Computed values

| compound | system | method | remark | result |
|---|---|---|---|---|
| thermal ALD of Al3Sc on Al/Sc-terminated Al3Sc(111) from Sc(MeCp)3, then Al(CH3)3, then H2 | doses: 10 Pa for 2 s then 100 Pa for 10 s then 100 Pa for 10 s, with 5 s purges | a mean-field microkinetic model on RPBE//rev-vdW-DF2 (worse than guessing on published processes) | this model missed its lab check; growth from the precursor alone may be false; the precursor already loosens a ligand as it lands; the model has no sink for the precursor's carbon, so any that stays limits growth; no growth of Al3Sc, with solid C favoured; that may be false, as this functional puts deposition too far uphill | net Al atom uptake per ALD cycle at 200 °C 0.00 atoms/nm²; net Sc atom uptake per ALD cycle at 200 °C 0.00 atoms/nm² |
| thermal ALD of RuAl on Al-terminated RuAl(100) from RuF5, then Al(C2H5)3 | doses: 10 Pa for 2 s then 100 Pa for 10 s, with 5 s purges | a mean-field microkinetic model on optB88-vdW//rev-vdW-DF2 (worse than guessing on published processes) | this model missed its lab check; saturation is unsure, as dense layers rebuild the surface; no growth of RuAl, with solid AlF3 favoured; that may be false, as this functional puts deposition too far uphill; the co-reactant alone keeps depositing its own metal | net Al atom uptake per ALD cycle at 200 °C 0.00 atoms/nm²; net Ru atom uptake per ALD cycle at 200 °C 0.00 atoms/nm² |
| thermal AB-cycle ALD of Al3Ti (A = TiF4, B = AlH(CH3)2) on Al-terminated Al3Ti(110) | doses: 10 Pa for 2 s then 100 Pa for 10 s, with 5 s purges | a mean-field microkinetic model on optB88-vdW//rev-vdW-DF2 (worse than guessing on published processes) | this model missed its lab check; saturation is unsure, as dense layers rebuild the surface; the cycles deposit an excess of the co-reactant's metal, off the film's composition, with solid Al4C3 favoured; the amount may depend on the film's assumed reach; the co-reactant alone keeps depositing its own metal | net Al atom uptake per ALD cycle at 200 °C 20000 atoms/nm²; net Ti atom uptake per ALD cycle at 200 °C 7.3 atoms/nm² |
| TiAl growth by thermal ALD from TiBr4 followed by Al(CH3)3 and finally H2 on a γ-TiAl(110) substrate with Al termination | doses: 10 Pa for 2 s then 100 Pa for 10 s then 100 Pa for 10 s, with 5 s purges | a mean-field microkinetic model on RPBE//rev-vdW-DF2 (worse than guessing on published processes) | this model missed its lab check; saturation is unsure, as dense layers rebuild the surface; etching; that may be false, as this functional puts deposition too far uphill; the amount may depend on the film's assumed reach; etching may be this functional's error | net Al atom uptake per ALD cycle at 200 °C -4.5 atoms/nm²; net Ti atom uptake per ALD cycle at 200 °C -4.5 atoms/nm² |
| thermal ALD of RhAl on Al/Rh-terminated RhAl(110) from RhH(PF3)4, then Al(CH3)3 | doses: 10 Pa for 2 s then 100 Pa for 10 s, with 5 s purges | a mean-field microkinetic model on optB88-vdW//rev-vdW-DF2 (worse than guessing on published processes) | this model missed its lab check; growth from the precursor alone may be false; saturation is unsure, as dense layers rebuild the surface; no growth of RhAl, with solid C favoured; that may be false, as this functional puts deposition too far uphill | net Al atom uptake per ALD cycle at 100 °C 0.00 atoms/nm²; net Rh atom uptake per ALD cycle at 100 °C 0.00 atoms/nm²; net Al atom uptake per ALD cycle at 200 °C 0.00 atoms/nm²; net Rh atom uptake per ALD cycle at 200 °C 0.00 atoms/nm²; net Al atom uptake per ALD cycle at 300 °C 0.00 atoms/nm²; net Rh atom uptake per ALD cycle at 300 °C 0.00 atoms/nm² |
| thermal atomic layer deposition of CoAl from CoH(PF3)4 followed by AlH(CH3)2 on the mixed Al/Co-terminated CoAl(110) surface | doses: 10 Pa for 2 s then 100 Pa for 10 s, with 5 s purges | a mean-field microkinetic model on r²SCAN+rVV10//rev-vdW-DF2 (worse than guessing on published processes) | this model missed its lab check; growth from the precursor alone may be false; the slab's lower magnetic state isn't used; the cycles deposit an excess of the co-reactant's metal, with solid C favoured; the co-reactant alone keeps depositing its own metal | net Al atom uptake per ALD cycle at 300 °C 74 atoms/nm²; net Co atom uptake per ALD cycle at 300 °C 0.00 atoms/nm²; net Al atom uptake per ALD cycle at 400 °C 4200 atoms/nm²; net Co atom uptake per ALD cycle at 400 °C 0.00 atoms/nm² |
| thermal ALD of Al3Ta on Al-terminated Al3Ta(110) from TaCp(CO)4, then AlI3, then H2 | doses: 10 Pa for 2 s then 100 Pa for 10 s then 100 Pa for 10 s, with 5 s purges | a mean-field microkinetic model on rev-vdW-DF2 (worse than guessing on published processes) | this model missed its lab check; the model has no sink for the precursor's carbon, so any that stays limits growth; no growth of Al3Ta, with solid TaC favoured; that may be false, as this functional puts deposition too far uphill; not yet steady | net Al atom uptake per ALD cycle at 300 °C -0.043 atoms/nm²; net Ta atom uptake per ALD cycle at 300 °C 0.00 atoms/nm² |
| thermal NiAl ALD (substrate: Al/Ni-terminated NiAl(110), first pulse: Ni(PF3)4, second pulse: Al(CH3CH(CH2)CH3)3) | doses: 10 Pa for 2 s then 100 Pa for 10 s, with 5 s purges | a mean-field microkinetic model on rev-vdW-DF2 (worse than guessing on published processes) | this model missed its lab check; the cycles deposit an excess of the co-reactant's metal, with solid C favoured; the co-reactant alone keeps depositing its own metal | net Al atom uptake per ALD cycle at 300 °C 8.9 atoms/nm²; net Ni atom uptake per ALD cycle at 300 °C 0.00 atoms/nm²; net Al atom uptake per ALD cycle at 400 °C 280 atoms/nm²; net Ni atom uptake per ALD cycle at 400 °C 0.00 atoms/nm² |
| Ir(acac)3/AlI3/H2 thermal ALD process for IrAl on Al/Ir-terminated IrAl(110) | doses: 10 Pa for 2 s then 100 Pa for 10 s then 100 Pa for 10 s, with 5 s purges, acac: acetylacetonate | a mean-field microkinetic model on optB88-vdW//rev-vdW-DF2 (worse than guessing on published processes) | this model missed its lab check; the model has no sink for the precursor's carbon, so any that stays limits growth; no growth of IrAl, with solid Al2O3 favoured; that may be false, as this functional puts deposition too far uphill | net Al atom uptake per ALD cycle at 100 °C 0.00 atoms/nm²; net Ir atom uptake per ALD cycle at 100 °C 0.00 atoms/nm²; net Al atom uptake per ALD cycle at 400 °C 0.085 atoms/nm²; net Ir atom uptake per ALD cycle at 400 °C 0.085 atoms/nm² |